DFT results

According to r2SCAN+rVV10, skutterudite Sn3Ir2Te3 has a calculated lowest direct bandgap of 0.79 eV and a calculated band-gap energy (incl. SOC) of 0.79 eV. At the r2SCAN+rVV10 level, Ca2MnTe3 [Cmcm] shows a calculated lowest direct bandgap of 1.78 eV and a calculated band-gap energy (incl. SOC) of 1.46 eV. At the r2SCAN+rVV10 level, K3PbIn3Br8 [R-3m, no. 166] shows a calculated lowest direct bandgap of 2.93 eV and a calculated band-gap energy (incl. SOC) of 2.58 eV. According to HSE06, C5H7N3O2 [P-1, no. 2] has a calculated lowest direct bandgap of 5.31 eV and a calculated band-gap energy (incl. SOC) of 5.17 eV. At the HSE06 level, Rb3AuH6 [I4/mmm, no. 139] shows a calculated lowest direct bandgap of 3.21 eV, a calculated band-gap energy (incl. SOC) of 2.33 eV and a calculated smallest same-k valence-to-conduction gap with SOC of 3.24 eV. According to HSE06, K2Ca3F8 [C2/m] has a calculated lowest direct bandgap of 8.60 eV and a calculated band-gap energy (incl. SOC) of 8.52 eV. At the HSE06 level, CuAu2F8 [P-1] shows a calculated lowest direct bandgap of 3.65 eV and a calculated band-gap energy (incl. SOC) of 3.59 eV. At the HSE06 level, Na6HgF8 [Fm-3m, no. 225] shows a calculated lowest direct bandgap of 5.00 eV, a calculated band-gap energy (incl. SOC) of 4.91 eV and a calculated smallest same-k valence-to-conduction gap with SOC of 4.91 eV.